Calculated properties

formula, symmetry, functional, remark, mixing enthalpy with respect to P2/m KNaIn2I4 and P2/m KNaIn2Br4 [meV atom⁻¹]
monoclinic KNaIn2I2Br2, P2/m, DFT (PBEsol), doubtful: the cell and its end members may not have kept one structure, 9.662
monoclinic KNaIn2IBr3, Pm, SCAN, doubtful: it includes the strain energy of another functional's geometry, 0.928